{"formula": "yttrium copper oxide (Y3CuO6)", "sg": "P-1", "case": "(110)-oriented surface, 8.6 Å film", "xc": "r2SCAN+D3(BJ)", "IP [eV]": 5.68}
{"formula": "Mg2CdN2", "sg": "I4/mmm", "case": "(110) surface, 4.4 Å film", "xc": "HSE03", "remark": "doubtful: this k-mesh is coarse for a metal", "IP [eV]": 4.60}